Simulation summary

Q: What does rMS-RPBEl give for monoclinic RhS5Sb3Se3 (space group Cm) (remark: doubtful: it includes the strain energy of another functional's geometry)?
A: The ΔEf is -0.12 eV atom⁻¹.

Task: estimate the DFT (PBEsol) result for Mn substituting for Cu (site 1 of 2) in Cu2InAlS3Se (space group P1) (1 in 8).
Answer: energy of substitution 0.99 eV

Task: estimate the r2SCAN+SOC result for substitutional silicon on the germanium site (site 2 of 3) in monoclinic Ge4Ta3Ti3 (space group C2) (substitution level 1/12) (remark: doubtful: it includes the strain energy of another functional's geometry).
Answer: energy of substitution -0.49 eV

Q: What does HSEsol give for monoclinic Al5Ni2Ti4 (space group P2/m)?
A: The V/N is 15.0 Å³/atom.

Task: estimate the r2SCAN meta-GGA result for Sn substituting for Sb in InAlPSb (space group Pmc21) (1 in 8).
Answer: a 4.121 Å, lattice parameter b 7.439 Å, c-axis length 7.068 Å and change in average atomic volume -0.156 %

Q: What does vdW-DF-cx give for the (010) face of monoclinic AlCo2NiPt2 (space group C2/m) (slab thickness = 5.5 Å)?
A: The mean density of states in a window of roughly ±0.2 eV centred on EF is 1.306 states/eV per atom, the electron spin polarization in an energy window around EF is -69.56 % and the largest on-site spin moment is 1.756 μB.

Q: What does HISS give for the (10-10) face of rhombohedral CdSe4Sn3 (space group R-3m) (slab thickness = 6.0 Å)?
A: The E_vac − E_VBM is 5.08 eV.

Task: estimate the PBEsol+DMFT result for the (010) face of orthorhombic Co5Fe (space group Cmmm) (slab thickness = 21.0 Å).
Answer: maximum PM-phase persistent d-shell moment 2.114 μB and largest instantaneous d-shell moment m_inst 2.533 μB

Task: estimate the DD-r2SCANH result for a neutral native calcium interstitial in rhombohedral CaIn2O6Sn (space group R3) (30-atom simulation cell).
Answer: calculated occupied-unoccupied gap 1.739 eV

Q: What does MVS give for a sheet of LiH2N (space group C2/c) (2 layers)?
A: The effective mass of electrons is 0.61 m0.

Q: What does HSE06 hybrid DFT give for substitutional silver on the copper site (4-fold site) in orthorhombic Cu3InO6 (space group Cmmm) (substitution level 1/9)?
A: The mean density of states in a window of roughly ±0.4 eV centred on EF is 0.003 states/eV per atom, the M_tot per cell is 12 μB and the largest on-site spin moment is 1.083 μB.

Q: What does OFR2 give for substitutional palladium on the gold site in trigonal Al3Au2Y3 (space group P31m) (substitution level 1/6) (remark: doubtful: it includes the strain energy of another functional's geometry)?
A: The energy of substitution is -0.14 eV.